First-principles data

Within SevenNet-l3i5 (machine-learned potential), ZrTiO4 in I-4m2 (+1% uniaxial strain along [110]) is found to have an atomic volume of 13 Å³ per atom.